Formula  Space group  Case  Functional  Remark  Theoretical band gap [eV]  expt.
AlSnS<sub>2</sub> (aluminum tin sulfide)  R-3m  (11-20) face, film 6.9 angstroms in thickness  HSE06  -  0.00  -
HfNiAuAl  P-3m1  (10-10) surface, 11.0 Å film  HISS  -  0.00  -
Y-Zn-Al compound Y<sub>2</sub>ZnAl  P4/mmm  (110) face, film 5.0 angstroms in thickness  PBEsol  -  0.00  -
PbS2  Pa-3  (110) surface, 9.7 Å film  r²SCAN  -  1.49  -
Hg1 In1 P1 Se1  R3m  (11-20) face, film 12.6 angstroms in thickness  PBEsol  -  0.67  -
LaH2Cl  R-3m  sheet, 2 layers  HISS  -  3.61  -
MgZn<sub>2</sub>Sn<sub>5</sub>O<sub>8</sub> (magnesium zinc tin oxide)  Pmm2  -  GW (G0W0@r2SCAN)  -  1.89  -
Ta-Ni compound TaNi<sub>3</sub>  P6<sub>3</sub>/mmc  -  r²SCAN  -  0.00  -
β-PbO2  P42/mnm  (001) surface, 3.4 Å film  HSE06  -  2.55  bulk PbO2 (β, P42/mnm): optical gap 1.7 eV
Br1 Ca1 I2 K1  P2<sub>1</sub>/m  (100) face, film 17.5 angstroms in thickness  BLYP  -  3.88  -
CsTlZn2Sb2  P-3m1  (11-20) surface, 9.0 Å film  HSE06  -  1.18  -
Zn2CdS2Se  Cmc21  -  SCAN0  -  3.54  -
copper(II) tetracyanidoborate  C2/m  -  HSEsol  -  4.67  -
Co-Ni-Cu-Al compound CoNi<sub>2</sub>Cu<sub>2</sub>Al<sub>5</sub>  P4mm  (110) face, film 6.1 angstroms in thickness  HSE06  -  0.00  -
YZrN<sub>2</sub> (yttrium zirconium nitride)  P4/mmm  (110) face, film 4.7 angstroms in thickness  WC  -  0.00  -
Tl<sub>2</sub>Cu<sub>2</sub>SnSe<sub>4</sub> (thallium copper tin selenide)  Fmm2  (110) face, film 16.0 angstroms in thickness  SOGGA  doubtful: the cells may differ in a second way, such as a distortion that only some of them made, so their differences needn't come from the stated change  0.65  -
vanadium(III) oxyfluoride (VOF)  P4<sub>1</sub>2<sub>1</sub>2  (001) face, film 6.1 angstroms in thickness  HSE12  -  3.06  -
Ga2 Mg1 Se2 Te2  P1  -  HSE12s  -  2.45  -
Mg-Sc-Zr compound MgScZr<sub>2</sub>  -  (110) film, approx. thickness 9 Å, Li instead of the outermost Mg  HISS+SOC  -  0.00  -
CeO  Fm-3m  (110) surface, 12.2 Å film  HSE06  -  0.00  -
Pt2 S1 Se5 Ta1  Cm  sheet, N = 2 layers  HSE06+D3(BJ)  -  0.00  -
GaAl4AsSb4  Imm2  (010) surface, 10.7 Å film  vdW-DF3-opt1  -  0.73  -
MgTiN<sub>2</sub> (magnesium titanium nitride)  Pnma  -  r²SCAN  -  0.95  -
CsYSnCl6  P312  (11-20) surface, 14.3 Å film  MGGAC  -  4.15  -
Cu2 S1 Se1 Te1 Zr1  C2/m  (001) face, film 14.0 angstroms in thickness  HSE06  -  0.95  -
CsRbTe<sub>3</sub> (cesium rubidium telluride)  Cmc2<sub>1</sub>  (110) face, film 20.5 angstroms in thickness  r²SCAN  -  0.97  -
N1 Nb3 Si1  Cmcm  -  HSE06  -  0.00  -
Rh-Pt-Zn compound Rh<sub>4</sub>Pt<sub>5</sub>Zn  P4/mmm  (101) face, film 5.4 angstroms in thickness  HSE06  -  0.00  -
Ag-Cu compound AgCu<sub>5</sub>  Amm2  (010) face, film 3.9 angstroms in thickness  HISS  -  0.00  -
Ti-Ta-Mo compound TiTaMo<sub>2</sub>  P4mm  -  r2SCAN+SOC  -  0.00  -
Nb-Fe-Pd compound Nb<sub>2</sub>FePd  P4/mmm  (110) face, film 7.9 angstroms in thickness  HISS  -  0.00  -
Ni<sub>2</sub>AgSi (nickel silver silicide)  P4/mmm  (110) face, film 3.9 angstroms in thickness  HSE06  -  0.00  -